Simulation summary

r2SCAN+rVV10 predicts that the Mo(110)/w-Al$_{0.67}$Sc$_{0.33}$N(0001)/Mo(110) capacitor in short circuit (8 cation planes thick, ordered alloy with zigzag chains of the rarer cation, bcc Mo strained to fit the film, abrupt single-domain model, at the interface that the polarization points toward) (remark: not checked against measurements) has an areal density of contacts between scandium in the film and molybdenum in the electrode of 15.7 per nm², a shortest contact distance between film Sc and electrode Mo atoms of 2.79 Å and an average Sc–Mo contact length (Sc in the film, Mo in the electrode) of 3.44 Å.